We ran HSE06 on ScLu2AlO6 (space group C2/m) and found that its electron band mass is 0.53 m₀. We ran SOGGA11 on MgLa2SiO6 (space group No. 148) and found that its electron band mass is 0.79 m₀. When K2TeBr4I2 (space group I4/m) is calculated with SOGGA11, the electron band mass is 1.20 m₀. When NaAlO2 (space group P63/mmc) is calculated with PBEsol, the electron band mass is 0.35 m₀. We ran r2SCAN+SOC on RbCaAuS2 (space group Cmme) and found that its electron band mass is 0.62 m₀. We ran HSEsol on Cd3HgZn2TeSe5 (space group No. 8) and found that its electron band mass is 0.09 m₀. We ran PBEsol on β-SrCN2 (space group R-3m) (at 8 GPa) and found that its electron band mass is 0.56 m₀. We ran HISS on Ca3SeSiC2 (space group No. 65) and found that its electron band mass is 0.30 m₀. We ran rMS-RPBEl on Cs2Ag2ZnHgSe4 (space group No. 21) and found that its electron band mass is 0.19 m₀. We ran PBEsol on ZnAlPS (space group R3m) and found that its electron band mass is 0.20 m₀. We ran HSE06 on Cu3Al3Se4S2 (space group No. 8) and found that its electron band mass is 0.17 m₀. When Ba2AgAs (space group No. 160) is calculated with WC, the electron band mass is 0.32 m₀. We ran PBEsol on ordered SiS0.5Se1.5 (space group No. 5) and found that its electron band mass is 0.48 m₀. We ran r2SCAN on Ba2AgO2F (space group No. 166) (remark: doubtful) and found that its electron band mass is 0.99 m₀. When SrAlGaS4 (space group No. 23) is calculated with PBEsol, the electron band mass is 0.43 m₀. We ran PBEsol on CsCaSbCl6 (space group No. 149) and found that its electron band mass is 1.25 m₀. We ran r2SCAN on MgBeZn2O4 (space group No. 121) and found that its electron band mass is 0.32 m₀. When KIBr2 (space group No. 194) is calculated with BEEF-vdW, the electron band mass is 0.64 m₀. When LaSbO3 (space group R3m) is calculated with MS2, the electron band mass is 0.77 m₀. We ran r2SCAN on RbGaTe2 (space group No. 140) and found that its electron band mass is 0.32 m₀. We ran HSE06 on Pb3CdSn2S6 (space group Amm2) and found that its electron band mass is 0.25 m₀. We ran HISS on MgCdSi2P4 (space group No. 82) and found that its electron band mass is 0.35 m₀. We ran r2SCAN+D3(BJ) on BaCaPd2O6 (space group No. 38) (remark: doubtful) and found that its electron band mass is 1.23 m₀. We ran SCAN+rVV10 on Sc2Si2Se7 (space group C2/m) and found that its electron band mass is 0.32 m₀.